First-principles data

We ran EAM (force field) on B11 TiCu(100) (10.9-Å-thick slab) and found that its surface energy is 1.69 J/m^2.
We ran PBE on trigonal ordered In₀.₅Al₀.₅P (P3m1, trigonal) and found that its a is 4.041 angstrom and its length of lattice vector c is 13.31 angstrom.
We ran PBE+D3(BJ) on a 2D sheet of rhombohedral ordered In₀.₅Ga₀.₅Se (R3m, rhombohedral) (2L) and found that its energy of cleavage is 0.32 J/m^2.
When tetragonal Ni₆SiSe₂ (I4mm, tetragonal) is calculated with PBEsol, the D(E) averaged from about 0.2 eV below to about 0.2 eV above E_F is 0.559 states/eV per atom.